First-principles data

crystal & symmetry & system & method & remark & result \\
\hline
wurtzite GaN & P63mc & Si on Ga's site next to interstitial N, charge 0, Cs symmetry, local vibrational mode: the 2nd highest of 11 & DFT (r2SCAN) & - & harmonic wavenumber 950 cm-1; harmonic wavenumber (¹⁵N in place of ¹⁴N at the defect's N) 931 cm-1; harmonic wavenumber (³⁰Si in place of ²⁸Si at the defect's Si) 947 cm-1; harmonic wavenumber (¹⁵N in place of ¹⁴N at an N 1.45 Å from the defect's N) 943 cm-1 \\
exchange reaction RhCl3(g) + Zn(C2H5)2(g) → Rh(C2H5)Cl2(g) + Zn(C2H5)Cl(g) & - & - & ωB97M-V//ωB97X-D3(BJ) & not checked against measurements; a ground state's spin is unsure & reaction enthalpy at 298 K -191.5 kJ/mol; Gibbs energy of reaction at 100 °C and 1 bar -187.5 kJ/mol; Gibbs energy of reaction at 200 °C and 1 bar -187.2 kJ/mol; Gibbs energy of reaction at 300 °C and 1 bar -186.9 kJ/mol; Gibbs energy of reaction at 400 °C and 1 bar -186.7 kJ/mol \\